Simulation summary

With constrained RPA (on PBEsol's bands without spin), we obtain for copper nitrate (space group C2/c) a U_cRPA (frontier d bands) of 4.1 eV, a U/W for the frontier d manifold in the constrained random-phase approximation of 3.08 and an ion-to-ion electron-transfer cost over the orbitals' spread due to hopping of 3.22. With constrained RPA (on r2SCAN's bands without spin), we obtain for CsAg₂F₅ (space group I4₁md) (bands: r2scan) a U_cRPA (frontier d bands) of 3.8 eV, a Hund's exchange JH of the frontier d bands from constrained RPA of 0.57 eV, a U/W for the frontier d manifold in the constrained random-phase approximation of 2.19 and an ion-to-ion electron-transfer cost over the orbitals' spread due to hopping of 2.29.